crystal; case; theory; remark; result
vitreous Hf2Si2O5N2; reaction Hf-N + NH3 → Hf-NH2 + H-N of one molecule with one Hf-N bond, at one 2.06 Å bond picked for a low transition state, with the attacked Hf bonded to 3 O and 2 N, and the leaving N to 4 Hf at angles of 94°, 103° and 136° to the bond; PBE0-D3(BJ) on r2SCAN+rVV10 geometries; "not checked against measurements; a learned potential made the glass; the search is unsure in glasses with a metal"; reactant complex energy with respect to the isolated molecule and the empty glass -1.45 eV
free pair of neutral chlorine and xenon atoms; lowest electronic state found, head-on collision, by centre-of-mass energy; scalar-relativistic MP2; not checked against measurements; "distance of closest approach r0 at E = 1 eV 2.331 Å; distance of closest approach r0 at E = 3 eV 2.083 Å; distance of closest approach r0 at E = 10 eV 1.773 Å; distance of closest approach r0 at E = 30 eV 1.471 Å; distance of closest approach r0 at E = 100 eV 1.156 Å; distance of closest approach r0 at E = 300 eV 0.859 Å"